polar orthorhombic (space group No. 29, Pca2_1) ZrO$_2$ containing Mo on 12.5% of cation sites and compensating cation-site vacancies on 6.25% of cation sites, no applied stress, random alloy modelled by one Zr$_{26}$Mo$_4$O$_{64}$ SQS, single-domain, axis convention: 1 the longest axis, 3 parallel to P on the fluorite-referenced branch; r2SCAN (remark: not checked against measurements; uncertain, as one strain is very soft); 31 component of the piezoelectric strain tensor d: -9.2 pm/V; 32 component of the piezoelectric strain tensor d: -3.2 pm/V; 15 component of the piezoelectric strain tensor d: -13.0 pm/V; 24 component of the piezoelectric strain tensor d: 12.7 pm/V
wurtzite Al$_{0.67}$Sc$_{0.33}$N doped with Hf (12.5% of cation sites), charge-compensated by cation vacancies (4.17% of cation sites), no applied stress, one SQS realization with cell contents Al$_{24}$Sc$_{16}$Hf$_6$N$_{48}$, uniformly poled (one domain); HSE06 (remark: the same calculation in r2SCAN+rVV10 missed its lab check); 31 component of the piezoelectric strain tensor d: -15.6 pm/V; 15 component of the piezoelectric strain tensor d: -0.9 pm/V
Al–Ga co-doped polar o-phase ZrO$_2$ (Pca2_1) with Al on 3.12% and Ga on 3.12% of cation sites, compensated by vacancies on 1.56% of O sites, no applied stress, random alloy modelled by one Zr$_{30}$AlGaO$_{63}$ SQS, single-domain, axis convention: 1 the longest axis, 3 parallel to P on the fluorite-referenced branch; r2SCAN (remark: not checked against measurements); 31 component of the piezoelectric strain tensor d: -3.5 pm/V; 32 component of the piezoelectric strain tensor d: -4.1 pm/V; 15 component of the piezoelectric strain tensor d: -4.3 pm/V; 24 component of the piezoelectric strain tensor d: 16.6 pm/V
Ga–Sc co-doped polar o-phase ZrO$_2$ (Pca2_1) with Ga on 6.25% and Sc on 6.25% of cation sites, compensated by vacancies on 3.12% of O sites, no applied stress, random alloy modelled by one Zr$_{28}$Ga$_2$Sc$_2$O$_{62}$ SQS, single-domain, axis convention: 1 the longest axis, 3 parallel to P on the fluorite-referenced branch; r²SCAN+rVV10 (remark: not checked against measurements; the polar phase is strongly distorted; uncertain, as one strain is very soft); 31 component of the piezoelectric strain tensor d: -0.4 pm/V; 32 component of the piezoelectric strain tensor d: -7.0 pm/V; 15 component of the piezoelectric strain tensor d: -2.3 pm/V; 24 component of the piezoelectric strain tensor d: 16.1 pm/V
polar Pca2₁ phase of HfO$_2$ with 18.8 cat.% Er and compensating vacancies on 4.69% of O sites, no applied stress, random alloy modelled by one Hf$_{26}$Er$_6$O$_{61}$ SQS, single-domain, axis convention: 1 the longest axis, 3 parallel to P on the fluorite-referenced branch; PBEsol (remark: not checked against measurements; the polar phase is strongly distorted); 31 component of the piezoelectric strain tensor d: 6.0 pm/V; 32 component of the piezoelectric strain tensor d: -0.1 pm/V; 15 component of the piezoelectric strain tensor d: 7.8 pm/V; 24 component of the piezoelectric strain tensor d: 11.3 pm/V
polar orthorhombic (Pca21) HfO2 with Ti on 18.8% of the cation sites, stress-free, one quasi-random Hf26Ti6O64 cell, single domain, axis 1 the long one and 3 along the polarization as counted from fluorite; r2SCAN (remark: not checked against measurements; uncertain, as one strain is very soft); 31 component of the piezoelectric strain tensor d: -45.9 pm/V; 32 component of the piezoelectric strain tensor d: -3.7 pm/V; 15 component of the piezoelectric strain tensor d: -27.2 pm/V; 24 component of the piezoelectric strain tensor d: 6.7 pm/V
Y–Ge co-doped polar o-phase Hf$_{0.5}$Zr$_{0.5}$O$_2$ (Pca2_1) with Y on 12.5% and Ge on 6.25% of cation sites, compensated by vacancies on 3.12% of O sites, no applied stress, random alloy modelled by one Hf$_{13}$Zr$_{13}$Y$_4$Ge$_2$O$_{62}$ SQS, single-domain, axis convention: 1 the longest axis, 3 parallel to P on the fluorite-referenced branch; r²SCAN+rVV10 (remark: not checked against measurements); 31 component of the piezoelectric strain tensor d: -0.2 pm/V; 32 component of the piezoelectric strain tensor d: -1.7 pm/V; 15 component of the piezoelectric strain tensor d: 1.0 pm/V; 24 component of the piezoelectric strain tensor d: 11.7 pm/V
polar orthorhombic (Pca21) ZrO2 with Ge on 6.25% of the cation sites and uncompensated vacancies on 3.12% of the O sites, stress-free, one quasi-random Zr30Ge2O62 cell, single domain, axis 1 the long one and 3 along the polarization as counted from fluorite; LDA (remark: not checked against measurements); 31 component of the piezoelectric strain tensor d: -5.1 pm/V; 32 component of the piezoelectric strain tensor d: -5.5 pm/V; 15 component of the piezoelectric strain tensor d: -12.2 pm/V; 24 component of the piezoelectric strain tensor d: 7.9 pm/V
wurtzite GaN co-doped with Li (8.33% of cation sites) and P (8.33% of cation sites), no applied stress, one SQS realization with cell contents Ga$_{40}$Li$_4$P$_4$N$_{48}$, uniformly poled (one domain); PBEsol (remark: the same calculation in r2SCAN+rVV10 missed its lab check); 31 component of the piezoelectric strain tensor d: -1.5 pm/V; 15 component of the piezoelectric strain tensor d: -3.2 pm/V
wurtzite GaN with B on 20.8% of the cation sites, stress-free, one quasi-random Ga38B10N48 cell, single domain; HSE06 (remark: the same calculation in r2SCAN+rVV10 missed its lab check); 31 component of the piezoelectric strain tensor d: -1.0 pm/V; 15 component of the piezoelectric strain tensor d: -2.1 pm/V
Ga- and Nb-codoped o-Hf$_{0.5}$Zr$_{0.5}$O$_2$ (Pca2₁), Ga at 12.5% and Nb at 12.5% of the cation sublattice, no applied stress, random alloy modelled by one Hf$_{12}$Zr$_{12}$Ga$_4$Nb$_4$O$_{64}$ SQS, single-domain, axis convention: 1 the longest axis, 3 parallel to P on the fluorite-referenced branch; PBEsol (remark: not checked against measurements; uncertain, as one strain is very soft); 31 component of the piezoelectric strain tensor d: -11.6 pm/V; 32 component of the piezoelectric strain tensor d: -3.0 pm/V; 15 component of the piezoelectric strain tensor d: -9.0 pm/V; 24 component of the piezoelectric strain tensor d: 13.9 pm/V
polar Pca2₁ phase of ZrO$_2$ with 18.8 cat.% Al and compensating vacancies on 4.69% of O sites, no applied stress, random alloy modelled by one Zr$_{26}$Al$_6$O$_{61}$ SQS, single-domain, axis convention: 1 the longest axis, 3 parallel to P on the fluorite-referenced branch; PBEsol (remark: not checked against measurements; the polar phase is strongly distorted); 31 component of the piezoelectric strain tensor d: 3.5 pm/V; 32 component of the piezoelectric strain tensor d: -4.8 pm/V; 15 component of the piezoelectric strain tensor d: 2.9 pm/V; 24 component of the piezoelectric strain tensor d: 20.4 pm/V
wurtzite GaN with Ca on 25% of the cation sites and Ta on 12.5% of the cation sites, stress-free, one quasi-random Ga30Ca12Ta6N48 cell, single domain; r²SCAN+rVV10 (remark: this method missed its lab check); 31 component of the piezoelectric strain tensor d: -4.1 pm/V; 15 component of the piezoelectric strain tensor d: -10.2 pm/V
Y–Sc co-doped polar o-phase Hf$_{0.5}$Zr$_{0.5}$O$_2$ (Pca2_1) with Y on 6.25% and Sc on 6.25% of cation sites, compensated by vacancies on 3.12% of O sites, no applied stress, random alloy modelled by one Hf$_{14}$Zr$_{14}$Y$_2$Sc$_2$O$_{62}$ SQS, single-domain, axis convention: 1 the longest axis, 3 parallel to P on the fluorite-referenced branch; r2SCAN (remark: not checked against measurements; the polar phase is strongly distorted); 31 component of the piezoelectric strain tensor d: 35.8 pm/V; 32 component of the piezoelectric strain tensor d: -15.7 pm/V; 15 component of the piezoelectric strain tensor d: 14.3 pm/V; 24 component of the piezoelectric strain tensor d: 19.3 pm/V
Pca2₁ HfO$_2$ with 12.5% Ti on the cation sites, no applied stress, random alloy modelled by one Hf$_{28}$Ti$_4$O$_{64}$ SQS, single-domain, axis convention: 1 the longest axis, 3 parallel to P on the fluorite-referenced branch; PBEsol (remark: not checked against measurements); 31 component of the piezoelectric strain tensor d: -7.6 pm/V; 32 component of the piezoelectric strain tensor d: -2.1 pm/V; 15 component of the piezoelectric strain tensor d: -6.6 pm/V; 24 component of the piezoelectric strain tensor d: 8.6 pm/V
polar Pca2₁ phase of ZrO$_2$ with 12.5 cat.% Yb and compensating vacancies on 3.12% of O sites, no applied stress, random alloy modelled by one Zr$_{28}$Yb$_4$O$_{62}$ SQS, single-domain, axis convention: 1 the longest axis, 3 parallel to P on the fluorite-referenced branch; r2SCAN (remark: not checked against measurements; uncertain, as one strain is very soft); 31 component of the piezoelectric strain tensor d: 1.2 pm/V; 32 component of the piezoelectric strain tensor d: -4.3 pm/V; 15 component of the piezoelectric strain tensor d: -1.6 pm/V; 24 component of the piezoelectric strain tensor d: 20.6 pm/V
wurtzite AlN with Ca on 33.3% of the cation sites and Ta on 16.7% of the cation sites, stress-free, one quasi-random Al24Ca16Ta8N48 cell, single domain; HSE06 (remark: the same calculation in r2SCAN+rVV10 missed its lab check; uncertain, as one strain is very soft); 31 component of the piezoelectric strain tensor d: -10.8 pm/V; 15 component of the piezoelectric strain tensor d: -3.9 pm/V
wurtzite GaN doped with 12.5% B on the cation sites, no applied stress, one SQS realization with cell contents Ga$_{42}$B$_6$N$_{48}$, uniformly poled (one domain); r²SCAN+rVV10 (remark: this method missed its lab check); 31 component of the piezoelectric strain tensor d: -0.8 pm/V; 15 component of the piezoelectric strain tensor d: -1.9 pm/V
wurtzite Al0.67Sc0.33N with Mg on 8.33% of the cation sites and Ti on 8.33% of the cation sites, stress-free, one quasi-random Al24Sc16Ti4Mg4N48 cell, single domain; PBEsol (remark: the same calculation in r2SCAN+rVV10 missed its lab check; uncertain, as one strain is very soft); 31 component of the piezoelectric strain tensor d: -133.1 pm/V; 15 component of the piezoelectric strain tensor d: -1.3 pm/V
polar orthorhombic (Pca21) ZrO2 with La on 12.5% of the cation sites and Ta on 12.5% of the cation sites, stress-free, one quasi-random Zr24La4Ta4O64 cell, single domain, axis 1 the long one and 3 along the polarization as counted from fluorite; PBEsol (remark: not checked against measurements; the polar phase is strongly distorted; uncertain, as one strain is very soft); 31 component of the piezoelectric strain tensor d: -12.2 pm/V; 32 component of the piezoelectric strain tensor d: -0.7 pm/V; 15 component of the piezoelectric strain tensor d: -41.3 pm/V; 24 component of the piezoelectric strain tensor d: 7.8 pm/V
Y–Ge co-doped polar o-phase Hf$_{0.5}$Zr$_{0.5}$O$_2$ (Pca2_1) with Y on 6.25% and Ge on 3.12% of cation sites, compensated by vacancies on 1.56% of O sites, no applied stress, random alloy modelled by one Zr$_{15}$Hf$_{14}$Y$_2$GeO$_{63}$ SQS, single-domain, axis convention: 1 the longest axis, 3 parallel to P on the fluorite-referenced branch; PBEsol (remark: not checked against measurements); 31 component of the piezoelectric strain tensor d: -3.4 pm/V; 32 component of the piezoelectric strain tensor d: -2.0 pm/V; 15 component of the piezoelectric strain tensor d: -2.5 pm/V; 24 component of the piezoelectric strain tensor d: 10.4 pm/V
Y–Ce co-doped polar o-phase Hf$_{0.5}$Zr$_{0.5}$O$_2$ (Pca2_1) with Y on 12.5% and Ce on 6.25% of cation sites, compensated by vacancies on 3.12% of O sites, no applied stress, random alloy modelled by one Hf$_{13}$Zr$_{13}$Y$_4$Ce$_2$O$_{62}$ SQS, single-domain, axis convention: 1 the longest axis, 3 parallel to P on the fluorite-referenced branch; PBEsol (remark: not checked against measurements; the polar phase is strongly distorted; a more distorted form of the stress-free polar phase is lower); 31 component of the piezoelectric strain tensor d: 3.5 pm/V; 32 component of the piezoelectric strain tensor d: -1.1 pm/V; 15 component of the piezoelectric strain tensor d: 3.3 pm/V; 24 component of the piezoelectric strain tensor d: 15.0 pm/V
polar orthorhombic (Pca21) Hf0.5Zr0.5O2 with Si on 6.25% of the cation sites and uncompensated vacancies on 3.12% of the O sites, stress-free, one quasi-random Hf15Zr15Si2O62 cell, single domain, axis 1 the long one and 3 along the polarization as counted from fluorite; r2SCAN (remark: not checked against measurements; the polar phase is strongly distorted; uncertain, as one strain is very soft); 31 component of the piezoelectric strain tensor d: -8.9 pm/V; 32 component of the piezoelectric strain tensor d: -0.5 pm/V; 15 component of the piezoelectric strain tensor d: -13.2 pm/V; 24 component of the piezoelectric strain tensor d: 8.2 pm/V
wurtzite AlN co-doped with Ca (16.7% of cation sites) and Si (16.7% of cation sites), no applied stress, one SQS realization with cell contents Al$_{32}$Ca$_8$Si$_8$N$_{48}$, uniformly poled (one domain); r²SCAN+rVV10 (remark: this method missed its lab check); 31 component of the piezoelectric strain tensor d: -2.5 pm/V; 15 component of the piezoelectric strain tensor d: -3.9 pm/V